Computed values

[DFT-PBEsol] zinc-blende SiGe (remark: doubtful): energy of mixing from Si and Ge in the Fd-3m structure = 14.89 meV/atom